DFT results

r2SCAN+rVV10 predicts that a Ni dopant on a Hf site in 1T-HfS2 has a nearest-neighbor Ni-S distance (charge state 0) of 2.33 Å, an off-centre displacement of the Ni atom at charge 0 of 0.00 Å, a nearest-neighbor Ni-S distance (charge state -1) of 2.33 Å, an off-centre displacement of the Ni atom at charge -1 of 0.00 Å, a nearest-neighbor Ni-S distance (charge state -2) of 2.47 Å and an off-centre displacement of the Ni atom at charge -2 of 0.00 Å.